[r2SCAN] BN (space group F4̄3m, cubic), defect pair of H at an interstitial site and H at an interstitial site (Hᵢ–Hᵢ), C3v-symmetric defect, net charge 0: bond length H-N (at the defect) = 0.987 Å, distance H···N (to the nearest acceptor that the defect's H nearest to N faces) = 2.035 Å, bond length H-B (the shortest at the defect) = 1.090 Å, net spin moment = 0 μB